tungsten digermanide (WGe2) (space group I4/mmm, no. 139); PET-OMAD-S (machine-learned potential); C44 136.1 GPa; Poisson's ratio (Voigt–Reuss–Hill average) 0.202; aggregate compressional wave velocity VP 5.516 km s⁻¹; transverse sound velocity vt of the polycrystalline aggregate 3.369 km s⁻¹; Debye temperature derived from elastic moduli 450.1 K
SnGe5N8 (space group F-43m, no. 216); PBEsol; C44 193.7 GPa; Poisson's ratio (Voigt–Reuss–Hill average) 0.241; theoretical Vickers hardness (Hv, empirical model) 20.74 GPa; aggregate compressional wave velocity VP 7.754 km s⁻¹; transverse sound velocity vt of the polycrystalline aggregate 4.529 km s⁻¹; Debye temperature derived from elastic moduli 682.5 K
MgCd2ZnO4 (space group R3m, no. 160); PBEsol; C44 15.04 GPa; Poisson's ratio (Voigt–Reuss–Hill average) 0.405; aggregate compressional wave velocity VP 5.026 km s⁻¹; transverse sound velocity vt of the polycrystalline aggregate 2.012 km s⁻¹; Debye temperature derived from elastic moduli 282.4 K
ZrCr2Mn (space group F-43m); PBEsol; C44 44.82 GPa; Poisson's ratio (Voigt–Reuss–Hill average) 0.344; aggregate compressional wave velocity VP 6.199 km s⁻¹; transverse sound velocity vt of the polycrystalline aggregate 3.020 km s⁻¹; Debye temperature derived from elastic moduli 428.2 K